DFT results

With HSE06-D3(BJ)//r2SCAN+rVV10, we obtain for the reaction O-H* + Hf(MeCp)2Me(OMe) → O-Hf(MeCp)2(OMe)* + CH4 (Hf(MeCp)2Me(OMe) = methoxo(methyl)bis(methylcyclopentadienyl)hafnium) at a full inhibitor layer of trimethoxy(propyl)silane (bound by Si(nPr)(OMe)3 + H* → SiC5H13O2* + CH4O; 2.8 per nm²), less one molecule per cell, on amorphous SiO₂ surface with an OH density of 4.1 nm⁻² (1.45 nm² cell) (remark: not checked against measurements; a spectator ligand has slipped on or left its metal; one patch of a glass that a learned potential made; the slab has a lower form) a ΔE_r for forming the adsorbed products from the non-interacting reactants of -1.40 eV. Calculations on PO* → O* + P* on Ru(101̄5) with r2SCAN+rVV10//rev-vdW-DF2 (remark: not checked against measurements) yield a reaction energy for separately adsorbed reactants and products of -0.98 eV.